Simulation summary

Task: estimate the DFT-LDA result for TaPd₃Si₅ (#44).
Answer: mean density of states in a window of roughly ±0.2 eV centred on EF 0.479 states/eV per atom

Task: estimate the GGA-PBEsol result for Co₂Pt₂NiAl (#12) (ε_[001] = +1.5%, uniaxial).
Answer: mean density of states in a window of roughly ±0.2 eV centred on EF 1.092 states/eV per atom, spin polarisation of the electronic states near the Fermi level -58.32 %, largest atomic spin magnetic moment 1.536 μ_B, elastic strain energy 2.061 meV per atom and applied uniaxial stress (σ > 0 for tension) 3.538 GPa

Q: What does N12 give for V₂ZnO (#63)?
A: The mean density of states in a window of roughly ±0.2 eV centred on EF is 0.617 states/eV per atom.

Task: estimate the r2SCAN meta-GGA result for NiMo₂Si₂ (#12) (ε_[001] = +2%, uniaxial).
Answer: mean density of states in a window of roughly ±0.2 eV centred on EF 0.434 states/eV per atom, elastic strain energy 3.167 meV per atom and applied uniaxial stress (σ > 0 for tension) 4.090 GPa

Task: estimate the HSE06 hybrid DFT result for TaPd₂ (#71).
Answer: mean density of states in a window of roughly ±0.2 eV centred on EF 0.455 states/eV per atom and mean carrier speed at the Fermi energy 6.085 10⁵ m/s

Q: What does PBEsol+D3(BJ) give for body-centered cubic magnesium metal?
A: The mean density of states in a window of roughly ±0.2 eV centred on EF is 0.401 states/eV per atom, the mean carrier speed at the Fermi energy is 10.92 10⁵ m/s, the single-crystal elastic constant C11 is 40.29 GPa, the single-crystal elastic constant C12 is 42.26 GPa and the single-crystal elastic constant C44 is 38.16 GPa.

Q: What does BEEF-vdW give for InB₄N₂P₃ (#160)?
A: The mean density of states in a window of roughly ±0.2 eV centred on EF is 0.120 states/eV per atom.

Task: estimate the r2SCAN meta-GGA result for RuPdNi₂B₂ (#42) (biaxially strained by -0.8% in the (010) plane) (remark: doubtful: the average over energy may be far from the value at the Fermi level itself, and can even change the other way).
Answer: mean density of states in a window of roughly ±0.2 eV centred on EF 0.461 states/eV per atom